Within optB88-vdW//r²SCAN+rVV10, the reaction O-H* + Hf(MeCp)2Me2 → O-Hf(MeCp)2Me* + CH4 (Hf(MeCp)2Me2 = dimethylbis(methylcyclopentadienyl)hafnium) at a full inhibitor layer of aniline (bound by aniline + OH* → C6H6N* + H2O; 4.2 per nm²) on amorphous HfO2 with 6.7 OH per nm² (1.19 nm² cell) (remark: not checked against measurements; from a constrained structure, not a true saddle; one patch of a glass that a learned potential made) is found to have an E_TS relative to the separated reactants of 4.19 eV and a shift of the transition-state energy by the inhibitor, inhibited less uninhibited surface, each at its best site of 4.78 eV. the gas-phase reaction SnH3F → SnH3 + F was studied in a collision-limit estimate on r²SCAN-D4//PBE0-D3(BJ) (remark: not checked against measurements), where its log10(k∞,max/s⁻¹) at 200 °C equals -36.6, its log10(k∞,max/s⁻¹) at 300 °C equals -27.3 and its log10(k∞,max/s⁻¹) at 400 °C equals -20.7.